formula, space group, functional, average electron effective mass [m_e]
CsSnGaF₆, #1, SG4, 0.95